Simulation summary

We ran HSE06 on r²SCAN geometries on the 36 Zn atoms in In-Ga-Zn oxide (amorphous, 1:1:2 metal atomic ratio) (pristine structure from quench run 2) (remark: such values missed their lab check; a learned potential made the glass) and found that its mean absolute ⁶⁷Zn quadrupolar coupling constant C_Q over all sites is 24.3 MHz, its mean absolute ⁶⁷Zn quadrupolar coupling constant C_Q over the 29 sites coordinated by 4 O atoms is 24.2 MHz and its mean absolute ⁶⁷Zn quadrupolar coupling constant C_Q over the 5 sites coordinated by 5 O atoms is 17.5 MHz. We ran HSE06 on r²SCAN geometries on the 24 Zn atoms in amorphous InGaZnO4 (cooled at 270 K/ps) (defect-free, quenched sample 2) (remark: such values missed their lab check; a learned potential made the glass) and found that its mean absolute ⁶⁷Zn quadrupolar coupling constant C_Q over all sites is 26.9 MHz, its mean absolute ⁶⁷Zn quadrupolar coupling constant C_Q over the 19 sites coordinated by 4 O atoms is 25.0 MHz and its mean absolute ⁶⁷Zn quadrupolar coupling constant C_Q over the 3 sites coordinated by 5 O atoms is 22.6 MHz. When the 24 Zn atoms in In-Ga-Zn oxide (amorphous, 4:2:3 metal atomic ratio) (pristine structure from quench run 5) is calculated with LAK on r²SCAN geometries (remark: such values missed their lab check; a learned potential made the glass), the mean absolute ⁶⁷Zn quadrupolar coupling constant C_Q over all sites is 21.0 MHz, the mean absolute ⁶⁷Zn quadrupolar coupling constant C_Q over the 19 sites coordinated by 4 O atoms is 21.4 MHz and the mean absolute ⁶⁷Zn quadrupolar coupling constant C_Q over the 5 sites coordinated by 5 O atoms is 19.3 MHz. We ran LAK on r²SCAN geometries on the 6 Zn atoms in In-Ga-Zn oxide (amorphous, 10:1:1 metal atomic ratio) (pristine structure from quench run 3) (remark: such values missed their lab check; a learned potential made the glass) and found that its mean absolute ⁶⁷Zn quadrupolar coupling constant C_Q over all sites is 16.2 MHz, its mean absolute ⁶⁷Zn quadrupolar coupling constant C_Q over the 3 sites coordinated by 4 O atoms is 19.2 MHz and its mean absolute ⁶⁷Zn quadrupolar coupling constant C_Q over the 3 sites coordinated by 5 O atoms is 13.2 MHz. We ran r2SCAN meta-GGA on the 18 Zn atoms in amorphous In-Ga-Zn oxide (In:Ga:Zn = 2:1:1) (defect-free, quenched sample 3) (remark: such values missed their lab check; a learned potential made the glass) and found that its mean absolute ⁶⁷Zn quadrupolar coupling constant C_Q over all sites is 22.7 MHz and its mean absolute ⁶⁷Zn quadrupolar coupling constant C_Q over the 15 sites coordinated by 4 O atoms is 20.7 MHz. When In-Ga-Zn oxide (amorphous, 4:1:1 metal atomic ratio) (pristine) is calculated with r2SCAN meta-GGA (remark: such values missed their lab check; a learned potential made the glass), the mean size of the quadrupole coupling C_Q of ⁶⁷Zn (highest of 4 quenched samples) is 30.5 MHz, the scatter (1σ) of the mean size of the quadrupole coupling C_Q of ⁶⁷Zn (over 4 quenched samples) is 4.3 MHz, the mean size of the quadrupole coupling C_Q of ⁷¹Ga (mean over 4 quenched samples) is 15.8 MHz, the mean size of the quadrupole coupling C_Q of ⁷¹Ga (lowest of 4 quenched samples) is 13.6 MHz, the mean size of the quadrupole coupling C_Q of ⁷¹Ga (highest of 4 quenched samples) is 17.5 MHz and the scatter (1σ) of the mean size of the quadrupole coupling C_Q of ⁷¹Ga (over 4 quenched samples) is 1.6 MHz. When the 48 Zn atoms in amorphous Ga-Zn oxide (Ga:Zn = 1:2) (defect-free, quenched sample 2) is calculated with r2SCAN meta-GGA (remark: such values missed their lab check; a learned potential made the glass), the mean absolute ⁶⁷Zn quadrupolar coupling constant C_Q over all sites is 21.9 MHz, the mean absolute ⁶⁷Zn quadrupolar coupling constant C_Q over the 43 sites coordinated by 4 O atoms is 21.9 MHz and the mean absolute ⁶⁷Zn quadrupolar coupling constant C_Q over the 5 sites coordinated by 5 O atoms is 21.6 MHz. When the 12 Zn atoms in amorphous ternary oxide containing indium and zinc in a mole ratio of 5 to 1 (pristine structure from quench run 2) is calculated with HSE06 on r²SCAN geometries (remark: such values missed their lab check; a learned potential made the glass), the mean absolute ⁶⁷Zn quadrupolar coupling constant C_Q over all sites is 19.7 MHz, the mean absolute ⁶⁷Zn quadrupolar coupling constant C_Q over the 8 sites coordinated by 4 O atoms is 20.4 MHz and the mean absolute ⁶⁷Zn quadrupolar coupling constant C_Q over the 4 sites coordinated by 5 O atoms is 18.4 MHz. We ran LAK on r²SCAN geometries on the 54 Zn atoms in amorphous ternary oxide containing indium and zinc in a mole ratio of 1 to 3 (pristine structure from quench run 1) (remark: such values missed their lab check; a learned potential made the glass) and found that its mean absolute ⁶⁷Zn quadrupolar coupling constant C_Q over all sites is 21.2 MHz, its mean absolute ⁶⁷Zn quadrupolar coupling constant C_Q over the 48 sites coordinated by 4 O atoms is 21.3 MHz and its mean absolute ⁶⁷Zn quadrupolar coupling constant C_Q over the 5 sites coordinated by 5 O atoms is 13.7 MHz. We ran r²SCAN with semicore states on the 24 Zn atoms in amorphous ternary oxide containing indium and zinc in a mole ratio of 2 to 1 (pristine structure from quench run 1) (remark: such values missed their lab check; a learned potential made the glass) and found that its mean absolute ⁶⁷Zn quadrupolar coupling constant C_Q over all sites is 20.8 MHz, its mean absolute ⁶⁷Zn quadrupolar coupling constant C_Q over the 18 sites coordinated by 4 O atoms is 22.2 MHz and its mean absolute ⁶⁷Zn quadrupolar coupling constant C_Q over the 6 sites coordinated by 5 O atoms is 16.7 MHz. We ran HSE06 on r²SCAN geometries on the 24 Zn atoms in In-Ga-Zn oxide (amorphous, 3:1:2 metal atomic ratio) (pristine structure from quench run 6) (remark: such values missed their lab check; a learned potential made the glass) and found that its mean absolute ⁶⁷Zn quadrupolar coupling constant C_Q over all sites is 18.6 MHz, its mean absolute ⁶⁷Zn quadrupolar coupling constant C_Q over the 15 sites coordinated by 4 O atoms is 21.4 MHz and its mean absolute ⁶⁷Zn quadrupolar coupling constant C_Q over the 7 sites coordinated by 5 O atoms is 13.9 MHz. When In-Ga-Zn oxide (amorphous, 1:3:6 metal atomic ratio) (pristine) is calculated with r2SCAN meta-GGA (remark: such values missed their lab check; a learned potential made the glass), the mean size of the quadrupole coupling C_Q of ⁶⁷Zn (highest of 4 quenched samples) is 24.6 MHz, the scatter (1σ) of the mean size of the quadrupole coupling C_Q of ⁶⁷Zn (over 4 quenched samples) is 1.2 MHz, the mean size of the quadrupole coupling C_Q of ⁷¹Ga (mean over 4 quenched samples) is 16.6 MHz, the mean size of the quadrupole coupling C_Q of ⁷¹Ga (lowest of 4 quenched samples) is 14.4 MHz, the mean size of the quadrupole coupling C_Q of ⁷¹Ga (highest of 4 quenched samples) is 19.0 MHz and the scatter (1σ) of the mean size of the quadrupole coupling C_Q of ⁷¹Ga (over 4 quenched samples) is 2.2 MHz. When the 18 Zn atoms in In-Ga-Zn oxide (amorphous, 1:2:1 metal atomic ratio) (pristine structure from quench run 2) is calculated with HSE06 on r²SCAN geometries (remark: such values missed their lab check; a learned potential made the glass), the mean absolute ⁶⁷Zn quadrupolar coupling constant C_Q over all sites is 22.1 MHz, the mean absolute ⁶⁷Zn quadrupolar coupling constant C_Q over the 11 sites coordinated by 4 O atoms is 20.4 MHz and the mean absolute ⁶⁷Zn quadrupolar coupling constant C_Q over the 7 sites coordinated by 5 O atoms is 24.9 MHz. We ran LAK on r²SCAN geometries on In-Ga-Zn oxide (amorphous, 2:1:2 metal atomic ratio) (pristine) (remark: such values missed their lab check; a learned potential made the glass) and found that its mean size of the quadrupole coupling C_Q of ⁶⁷Zn (highest of 4 quenched samples) is 24.4 MHz, its scatter (1σ) of the mean size of the quadrupole coupling C_Q of ⁶⁷Zn (over 4 quenched samples) is 1.9 MHz, its mean size of the quadrupole coupling C_Q of ⁷¹Ga (mean over 4 quenched samples) is 16.2 MHz, its mean size of the quadrupole coupling C_Q of ⁷¹Ga (lowest of 4 quenched samples) is 15.6 MHz, its mean size of the quadrupole coupling C_Q of ⁷¹Ga (highest of 4 quenched samples) is 17.3 MHz and its scatter (1σ) of the mean size of the quadrupole coupling C_Q of ⁷¹Ga (over 4 quenched samples) is 0.8 MHz. We ran HSE06 on r²SCAN geometries on the 60 Zn atoms in amorphous ternary oxide containing gallium and zinc in a mole ratio of 1 to 5 (pristine structure from quench run 2) (remark: such values missed their lab check; a learned potential made the glass) and found that its mean absolute ⁶⁷Zn quadrupolar coupling constant C_Q over all sites is 23.0 MHz, its mean absolute ⁶⁷Zn quadrupolar coupling constant C_Q over the 4 sites coordinated by 3 O atoms is 54.4 MHz, its mean absolute ⁶⁷Zn quadrupolar coupling constant C_Q over the 50 sites coordinated by 4 O atoms is 21.2 MHz and its mean absolute ⁶⁷Zn quadrupolar coupling constant C_Q over the 6 sites coordinated by 5 O atoms is 17.0 MHz.